When a (10-10)-oriented surface of hexagonal Y6PdBi2 (P-62m) (thickness t = 7.2 Å) is calculated with SOGGA, the WF is 3.11 eV.